First-principles data

## Pm-3m SrMg(111) on Im-3m W(111)
r2SCAN+rVV10 results
work of separation: 2.70 J/m^2
shortest distance across the interface: 2.67 Å
contact potential difference Φ(SrMg) − Φ(W): -1.28 eV

## TlBr(110) with a ScAl3(110) overlayer
r2SCAN+rVV10 results
shortest distance across the interface: 2.89 Å
interface dipole Δ: -0.390 eV